Computed values

r²SCAN+rVV10 gives CsSc12Si2Te12 in P2/m a volume of 26.6 Å³ per atom.
r²SCAN+rVV10 gives Cs2F6Te in Fm-3m an energy of formation of -2.63 eV per atom.
r²SCAN+rVV10 predicts that the (10-13) face of CeNi3 in P6_3/mmc (spin polarization neglected) has a surface energy of 1.86 J/m².
r²SCAN predicts that C6Ge3Se6Ta12Tl in P-62m has a shear modulus of 32 GPa and a Young's modulus of 85 GPa.
r²SCAN predicts that Al2CaO6Th in R32 has a net moment of 0.00 μB per atom.
r²SCAN predicts that Cu4Li3O8 in P-1 has a bulk modulus of 60 GPa.
r²SCAN gives Pt4Rh in I4/m a density of 19.47 g/cm³, an energy above competing phases of 0 meV/atom, a cohesive energy of 5.63 eV/atom and a states at Fermi level of 1.27 per eV per atom.
r²SCAN+U predicts that O12Ti3W2 in C2/m has a shear modulus of 75 GPa and a Young's modulus of 199 GPa.